First-principles data

We ran one-shot HSE06 on r²SCAN+rVV10 orbitals and geometries on a free-standing Hf0.5Zr0.5O2 slab (parent phase: monoclinic P21/c, orientation: (110), cation layers: 8) (Hf/Zr alternating plane by plane, after adsorption of 4 H2O per side per 38 Å² cell) (remark: the same calculation in r2SCAN+rVV10 missed its lab check) and found that its surface energy (mean of both faces, relative to the crystal and free H2O at 0 K) is -0.5 J/m2 and its energy change from the bare film (per H2O taken up, negative if favorable) is -1.135 eV. We ran LDA on r²SCAN+rVV10 geometries on a free-standing ZrO2 slab (parent phase: monoclinic P21/c, orientation: (-101), cation layers: 8) (biaxial strain ε = +3%, bare surfaces) (remark: not checked against measurements) and found that its surface energy (mean of both faces, relative to the equally strained crystal) is 1.3 J/m2, its energy relative to the bulk monoclinic (P21/c) phase without strain is 504.6 meV per cation, its energy of the equally strained crystal that it was cut from relative to the bulk monoclinic (P21/c) phase without strain is 116.8 meV per cation and its magnitude of the difference between its faces' vacuum levels is 0.00 eV. We ran one-shot HSE06 on r²SCAN+rVV10 orbitals and geometries on an isolated slab with 6 metal-atom layers built from bulk P42/nmc HfO2 in the (001) orientation (indexed with a = 3.6 Å, b = 3.6 Å, c = 5.2 Å, (2×1) surface cell, unpassivated) (remark: not checked against measurements; it may have no barrier to the lower form; only metastable) and found that its surface energy (mean of both faces) is 1.3 J/m2 and its energy relative to the bulk monoclinic (P21/c) phase is 504.5 meV per cation. We ran RPBE//rev-vdW-DF2 on the (11-20) surface of VSi2 [P6222] (outer planes as cut: VSi2/V2Si2/Si2/VSi2 at depths of 0.0/1.1/1.2/2.3 Å) (remark: not checked against measurements) and found that its surface energy is 2.0 J/m2. We ran r²SCAN+rVV10//rev-vdW-DF2 on a (111)-oriented surface of Mo3Si (molybdenum silicide) [Pm-3n, cubic] (outer planes as cut: Mo3/Si/Mo3/Si at depths of 0.0/0.7/1.4/2.1 Å) (remark: not checked against measurements) and found that its surface energy (at mid-range chemical potentials) is 3.6 J/m2. We ran r²SCAN on r²SCAN+rVV10 geometries on an unsupported slab model of β-Ga2O3(100) built from 6 cation layers of the C2/m crystal (indices based on a 12.2 × 3.0 × 5.8 Å unit cell, 2×1 supercell, coverage of 4 HF per 35 Å² on each side) (remark: not checked against measurements) and found that its surface energy (mean of both faces, relative to the crystal and free HF at 0 K) is -0.8 J/m2, its energy relative to the bulk β (C2/m) phase and free HF at 0 K is -154.1 meV per cation and its energy change from the bare film (per HF taken up, negative if favorable) is -0.834 eV. When a free-standing (100) film of 4 cation layers cut from body-centred tetragonal (P42/mnm) ZnO (indices based on a 5.5 × 5.5 × 3.3 Å unit cell, bare surfaces) is calculated with r²SCAN+rVV10 (remark: not checked against measurements), the surface energy (mean of both faces) is 0.9 J/m2, the energy relative to the bulk wurtzite (P63mc) phase is 333.2 meV per cation, the energy of the crystal that it was cut from relative to the bulk wurtzite (P63mc) phase is 76.7 meV per cation and the magnitude of the difference between its faces' vacuum levels is 0.01 eV. When a cubic AlN (100) slab model (rock salt, Fm-3m, 12 cation layers, no substrate) (clean surface) is calculated with PBEsol on r²SCAN+rVV10 geometries (remark: not checked against measurements), the surface energy (mean of both faces) is 1.5 J/m2, the energy relative to the bulk wurtzite (P63mc) phase is 334.6 meV per cation, the energy of the crystal that it was cut from relative to the bulk wurtzite (P63mc) phase is 207.2 meV per cation and the magnitude of the difference between its faces' vacuum levels is 0.00 eV. When a free-standing (001) film of 8 cation layers cut from rutile (P42/mnm) SnO2 (bare) is calculated with one-shot HSE06 on r²SCAN+rVV10 orbitals and geometries (remark: not checked against measurements), the surface energy (mean of both faces) is 2.0 J/m2 and the energy relative to the bulk rutile (P42/mnm) phase is 717.8 meV per cation. We ran r²SCAN+rVV10 on rescaled PBEsol geometries on a (112)-oriented surface of Ir [Fm-3m, cubic] (vicinal to (111), no surface reconstruction) (remark: not checked against measurements) and found that its surface energy is 3.4 J/m2. When a freestanding rutile-type TiO2 (P42/mnm) nanosheet with (101) faces and a thickness of 2 cation layers (clean surface) is calculated with PBEsol on r²SCAN+rVV10 geometries (remark: not checked against measurements), the surface energy (mean of both faces) is 1.0 J/m2 and the magnitude of the difference between its faces' vacuum levels is 0.00 eV. We ran RPBE on rescaled PBEsol geometries on the (2 1 -1) surface of WSi2 (C11b structure, unreconstructed, vicinal to (110), lowest-energy edge termination in PBEsol at midway chemical potentials, whose least coordinated atom is Si with 5 neighbours, stoichiometric) (remark: not checked against measurements) and found that its surface energy is 2.1 J/m2.